1. cubic yttrium oxide (Ia-3, No. 206), point defect V(O), q = -1, S = 1/2, approximately C1 symmetry: DD-PBE0 on HSE06 geometries net spin on all the O atoms 0.37 electrons, net spin on all the Y atoms 0.63 electrons
2. yttrium-doped Hf0.5Zr0.5O2, monoclinic P21/c polymorph, 6.25% cation-site substitution, 1.56% of O sites vacant as compensation, zero stress, one Hf15Zr15Y2O63 special quasirandom structure (SQS): LDA (remark: not checked against measurements) mean optical permittivity 5.04